Calculated properties

| compound | space group | system | method | remark | result |
|---|---|---|---|---|---|
| hexagonal TaPb₂ | P6₂22 | - | BLYP | - | D(E) averaged from about 0.2 eV below to about 0.2 eV above EF 0.511 states/eV per atom |
| tetragonal CaAuHg₃ | I4mm | on the lattice of CaAuZn3 | DFT-LDA | - | D(E) averaged from about 0.2 eV below to about 0.2 eV above EF 0.385 states/eV per atom |
| BaSrRhGe | R3m | - | LAK | - | D(E) averaged from about 0.2 eV below to about 0.2 eV above EF 0.883 states/eV per atom; average band velocity magnitude at EF 2.804 10⁵ m/s |
| orthorhombic Nb₂Pt₃ | Immm | - | DFT (PBEsol) | - | D(E) averaged from about 0.2 eV below to about 0.2 eV above EF 0.594 states/eV per atom |
| monoclinic Mn₂Au₄Ag₃ | C2/m | - | r2SCAN meta-GGA | - | D(E) averaged from about 0.2 eV below to about 0.2 eV above EF 0.295 states/eV per atom; spin polarisation near the Fermi level -14.14 %; largest on-site spin moment 4.381 Bohr magnetons |
| W2B | I4/mcm | at 6 GPa | HISS+SOC | - | D(E) averaged from about 0.2 eV below to about 0.2 eV above EF 0.375 states/eV per atom |
| ε-Ti₂N | - | +2.4% biaxial strain in the (100) plane | rVV10 | - | D(E) averaged from about 0.2 eV below to about 0.2 eV above EF 0.532 states/eV per atom; ΔE vs. the undeformed cell 14.20 meV/atom; average in-plane stress (σxx + σyy)/2 (tensile > 0) 7.543 GPa |
| ZrIrGa5 | P4/mmm | -2% biaxial strain in the (001) plane | v2-sregTM | - | D(E) averaged from about 0.2 eV below to about 0.2 eV above EF 0.349 states/eV per atom |
| Ru2CoCu5 | P3m1 | - | DFT (PBEsol) | - | D(E) averaged from about 0.2 eV below to about 0.2 eV above EF 0.870 states/eV per atom; spin polarisation near the Fermi level -10.49 %; largest on-site spin moment 1.114 Bohr magnetons |
| SrNiSn2Ge | I4mm | - | HISS | - | D(E) averaged from about 0.2 eV below to about 0.2 eV above EF 0.238 states/eV per atom; Voigt–Reuss–Hill shear modulus 40.15 GPa; isotropic Young's modulus in the Voigt–Reuss–Hill (VRH) scheme 101.8 GPa; stiffness matrix element C11 123.0 GPa; stiffness matrix element C12 41.57 GPa; stiffness matrix element C13 51.24 GPa |
| orthorhombic WV₂CrN₄ | Cmmm | - | optPBE-vdW | - | D(E) averaged from about 0.2 eV below to about 0.2 eV above EF 0.805 states/eV per atom; spin polarisation near the Fermi level 40.30 %; largest on-site spin moment 2.529 Bohr magnetons |
| LaSi2 | I41/amd | on the lattice of CmSi2 | HSE06 hybrid DFT | doubtful: it relaxed to a cell whose proportions differ from the given one's by over 8% | D(E) averaged from about 0.2 eV below to about 0.2 eV above EF 0.335 states/eV per atom |
| rhombohedral Ca₄AgAu₂Bi | R3̄m | - | SOGGA11 | - | D(E) averaged from about 0.2 eV below to about 0.2 eV above EF 0.425 states/eV per atom |
| monoclinic Ta₃SnC₄ | Pm | - | TM | - | D(E) averaged from about 0.2 eV below to about 0.2 eV above EF 0.454 states/eV per atom |
| Ca2Zn7Al | P-4m2 | on the lattice of Sr2Zn7Al | HSE06 hybrid DFT | - | D(E) averaged from about 0.2 eV below to about 0.2 eV above EF 0.403 states/eV per atom |
| orthorhombic ordered W₀.₅Mo₀.₅NbAs₂ | Pmm2 | - | PBEsol+SOC | - | D(E) averaged from about 0.2 eV below to about 0.2 eV above EF 0.469 states/eV per atom |